At the r²SCAN level, Sc$_{2}$Cm$_{4}$O$_{9}$ (C2/m) shows a calculated energy gap of 2.90 eV.
At the r²SCAN level, beta-LZC (C2/m) shows a calculated energy gap of 4.04 eV.
At the r2SCAN+rVV10 level, RbMn$_{3}$O$_{6}$ (C2/c) (remark: the magnetic order is undecided) shows a magnetic moment of 0.20 μB/atom.
At the r²SCAN level, CsLiAu2 (Pmmn) shows a formation energy per atom of -0.25 eV per atom.
At the BEEF-vdW level, Mn4OSe3 (I-42m) shows a maximum on-site magnetic moment of 3.75 Bohr magnetons, a saturation magnetization of 0.00 T and a magnetic energy difference ΔE = E$_{other}$ − E$_{FM}$ (lowest-energy other order) of -232 meV per magnetic atom.
At the HSE06 level, Na$_{2}$LiFeF$_{6}$ (Fm-3m) shows a calculated energy gap of 5.11 eV.
At the r²SCAN level, Na$_{3}$Al$_{3}$Sb$_{4}$ (I-43d) shows a magnetic moment of 0.00 μB/atom.
According to r²SCAN, TaW4C5 (R-3m) (no spin) has a calculated density of 15.46 g/cm3, a crystal binding energy relative to isolated atoms of 7.96 eV per atom and a DOS at E$_{F}$ of 0.33 per eV per atom.
At the GGA-PBE level, TlGaF$_{4}$ (I4/mcm) shows a magnetic moment of 0.00 μB/atom.
According to r²SCAN, NaNb$_{3}$O$_{6}$ (P6$_{3}$22) has a calculated energy gap of 0.26 eV.
According to r²SCAN, Na$_{4}$SrP$_{2}$ (R-3m) has a magnetic moment of 0.00 μB/atom.
At the r2SCAN+D4 level, MoIrAl (F-43m) shows a formation energy per atom of -0.42 eV per atom.
At the r2SCAN+D4 level, As$_{2}$TeSe$_{2}$ (C2) shows a magnetic moment of 0.00 μB/atom.
According to r²SCAN, Y$_{4}$NiB$_{2}$C$_{3}$ (P4/nmm) (no spin) has a formation energy per atom of -0.51 eV per atom.
At the HSE06 level, KAu3S2 (R-3m) shows a calculated energy gap of 1.97 eV.
At the GGA-PBE level, Nb7Ga (Im-3m) shows an incompressibility of 167 GPa.
At the r2SCAN+rVV10 level, CdP8Te (P2) shows a formation energy per atom of -0.08 eV per atom.
At the r2SCAN+rVV10 level, CdSiF$_{6}$ (R-3) shows a calculated density of 4.06 g/cm3, a formation energy with respect to competing phases of 72 meV atom⁻¹ and a crystal binding energy relative to isolated atoms of 4.49 eV per atom.
At the r²SCAN level, Li$_{2}$TaNbO$_{4}$ (P-6m2) shows an elastic shear modulus of 90 GPa and a Young modulus of 229 GPa.
According to r²SCAN, TiCrH$_{4}$ (I4$_{1}$/amd) has a magnetic moment of 0.00 μB/atom.
According to r²SCAN, HfTa$_{2}$O$_{6}$F$_{2}$ (Cmm2) has a magnetic moment of 0.00 μB/atom.
When WO2Br2 (phase not stated) is measured, the formation enthalpy is -170.3 kcal/mol (298 K). At the vdW-DF3-opt2 level, tungsten dibromide dioxide (Cc) shows a formation energy per atom of -1.51 eV per atom.
According to HSE06, NaB$_{3}$P (P-3m1) has a formation energy per atom of -0.24 eV per atom.
According to r²SCAN, PbZnF$_{6}$ (R-3) has a F$_{2}$ release energy of 2.60 eV per molecule and a mass loss as F$_{2}$ in the first decomposition step of 4.9 %.